Calculated properties

polar orthorhombic (Pca21) ZrO₂, (101) film, biaxial in-plane strain of -1%; r2SCAN+rVV10; average effective coordination number of Zr: 6.8; mean bond length at Zr sites: 2.140 Å; average effective coordination number of O: 3.4; mean bond length at O sites: 2.138 Å